GaCu₅ [#65], under biaxial strain of +1% in the (001) plane by DFT (PBEsol) (remark: without LO-TO splitting) => top zone-centre optical mode 239 1/cm